{"compound": "CuZn2F6", "space_group": "P42/mnm", "method": "HSE", "electronic permittivity": 2.38, "refractive index": 1.54, "birefringence": 0.012, "reflectance below the gap": 0.046, "electronic polarisability [Å³ per formula unit]": 7.70}
{"compound": "YBi2ScO6", "space_group": "R3", "method": "r²SCAN", "remark": "signs depend on the cell's orientation", "piezoelectric stress coefficient (e11) [C/m²]": -0.55, "piezoelectric stress coefficient (e14) [C/m²]": -0.50, "piezoelectric stress coefficient (e15) [C/m²]": -2.32, "piezoelectric stress coefficient (e22) [C/m²]": -1.80, "piezoelectric stress coefficient (e31) [C/m²]": -3.32, "piezoelectric stress coefficient (e33) [C/m²]": -2.42}
{"compound": "CaAgAs", "space_group": "Pnma", "system": "absolute temperature 300 K", "method": "r²SCAN", "median free path (heat carriers) [nm]": 24, "median speed (heat carriers) [km/s]": 2.2, "median lifetime (heat carriers) [ps]": 11}
{"compound": "KTbGeS4", "space_group": "P21", "method": "r2SCAN+rVV10 and r2SCAN", "largest shear thickness coupling k2 [%]": 1.1, "largest clamped film e31f [C/m²]": 0.18, "largest harvesting figure [GPa]": 0.39}
{"compound": "GeIr2Se5", "space_group": "P2/m", "system": "valence-band holes", "method": "r2SCAN + SOC", "remark": "The undoped crystal's own electrons and holes change the coefficient by 10 μV/K or more up to 10¹⁸ per cm³ at 600 K and up to 10¹⁹ at 900 K, and the second set's often at heavier doping and lower temperature too. Those values, of which some even have their sign reversed, hang on the gap, and on giving electrons and holes the same relaxation time. r2SCAN usually makes a gap too narrow. HSE06 gives these bands a gap of 1.30 eV", "Seebeck coefficient at 600 K (doping 1e+18 per cm³) [μV/K]": 687, "Seebeck coefficient at 600 K (doping 1e+19 per cm³) [μV/K]": 546, "Seebeck coefficient at 600 K (doping 1e+20 per cm³) [μV/K]": 348, "Seebeck coefficient at 600 K (doping 1e+21 per cm³) [μV/K]": 152}
{"compound": "Ba5SrO6", "space_group": "C2/m", "system": "electrons", "method": "r2SCAN + SOC", "Seebeck coefficient at 900 K (doping 1e+18 per cm³) [μV/K]": -657, "Seebeck coefficient at 900 K (doping 1e+19 per cm³) [μV/K]": -459, "Seebeck coefficient at 900 K (doping 1e+20 per cm³) [μV/K]": -264, "Seebeck coefficient at 900 K (doping 1e+21 per cm³) [μV/K]": -93}
{"compound": "AlNbO4", "space_group": "P2/c", "system": "absolute temperature 300 K", "method": "r²SCAN", "frequency below which heat is carried in 100 nm grains (50%) [cm-1]": 137, "frequency below which heat is carried in 100 nm grains (90%) [cm-1]": 381}
{"compound": "SrDy2S4", "space_group": "Pnma", "method": "r²SCAN", "electronic permittivity": 5.53, "ionic permittivity": 10.4, "refractive index": 2.35, "birefringence": 0.077, "reflectance below the gap": 0.163, "electronic polarisability [Å³ per formula unit]": 24.7}